When CaSc2S4 [Pnma] is calculated with r2SCAN, the elastic constant (C44) is 49.7 GPa, the elastic constant (C55) is 33.0 GPa and the elastic constant (C66) is 34.3 GPa.